First-principles data

rev-vdW-DF2 on r2SCAN+rVV10 geometries gives one Ar atom in Na2Si2O5 glass (at one cell's bottleneck, in a ring of 2 Na, 4 Si and 6 O atoms, centred 2.13 Å from the nearest atom of the undisturbed glass, closest contact Ar to Na 2.53 Å) (remark: not checked against measurements; a learned potential made the glass; bonds of the glass change) a permeation barrier (highest point on the lowest-barrier path through the glass, relative to the free gas) of 1.85 eV and a migration energy Em (deepest site to the peak of the lowest-barrier path across the glass) of 1.34 eV.
rev-vdW-DF2 on r2SCAN+rVV10 geometries gives one H2 molecule in Ta3N5 glass (remark: not checked against measurements; a learned potential made the glass; for the intact gas, which may also react with the glass; may be too low, as a cell with no path isn't counted) a median activation energy of permeability for 2 model cells (peak of the lowest-barrier path across the glass, gas-phase reference) of 1.79 eV and an activation energy for diffusion, from the most stable site to the top of the easiest path through the glass (median of 2 cells) of 1.76 eV.
rev-vdW-DF2 on r2SCAN+rVV10 geometries predicts that one N2 molecule in GeSe glass (at one cell's bottleneck, in a ring of 9 Ge and 6 Se atoms, centred 2.09 Å from the nearest atom of the undisturbed glass, closest contact N to Ge 2.50 Å) (remark: not checked against measurements; a learned potential made the glass; a lower path may be missing; the top is approximate, as no saddle converged) has a permeation barrier (highest point on the lowest-barrier path through the glass, relative to the free gas) of 1.71 eV and a migration energy Em (deepest site to the peak of the lowest-barrier path across the glass) of 1.37 eV.
r2SCAN+rVV10 gives one Ar atom in Hf2Si2O5N2 glass (at one cell's bottleneck, in a ring of 2 Hf, 4 Si, 2 N and 4 O atoms, centred 1.83 Å from the nearest atom of the undisturbed glass, closest contact Ar to O 2.43 Å) (remark: not checked against measurements; a learned potential made the glass) a permeation barrier (highest point on the lowest-barrier path through the glass, relative to the free gas) of 2.96 eV, a migration energy Em (deepest site to the peak of the lowest-barrier path across the glass) of 2.89 eV and a zero-point vibrational energy correction to the permeation barrier height of 0.04 eV.
rev-vdW-DF2 on r2SCAN+rVV10 geometries predicts that one triplet O2 molecule in GeSe2 glass (at one supercell's bottleneck, with a closest O–Se contact of 2.94 Å and its centre 2.06 Å from the nearest atom of the empty host) (remark: not checked against measurements; a learned potential made the glass; the search can miss sites where the gas takes an electron or reacts) has a permeation barrier (highest point on the lowest-barrier path through the glass, relative to the free gas) of 0.47 eV and a migration energy Em (deepest site to the peak of the lowest-barrier path across the glass) of 0.69 eV.
rev-vdW-DF2 on r2SCAN+rVV10 geometries gives one Kr atom in amorphous MgSiO3 (at one cell's bottleneck, in a ring of 2 Mg, 3 Si and 5 O atoms, centred 1.69 Å from the nearest atom of the undisturbed glass, closest contact Kr to O 2.57 Å) (remark: not checked against measurements; a learned potential made the glass; bonds of the glass change; counted from a lower form of the glass) a permeation barrier (highest point on the lowest-barrier path through the glass, relative to the free gas) of 4.05 eV and a migration energy Em (deepest site to the peak of the lowest-barrier path across the glass) of 3.91 eV.
r2SCAN on r2SCAN+rVV10 geometries gives one N2 molecule in La2Si2O7 glass (at one cell's bottleneck, in a ring of 4 La, 1 Si and 5 O atoms, centred 0.95 Å from the nearest atom of the undisturbed glass, closest contact N to O 2.40 Å) (remark: not checked against measurements; a learned potential made the glass; bonds of the glass change; a lower path may be missing) a permeation barrier (highest point on the lowest-barrier path through the glass, relative to the free gas) of 2.70 eV and a migration energy Em (deepest site to the peak of the lowest-barrier path across the glass) of 1.86 eV.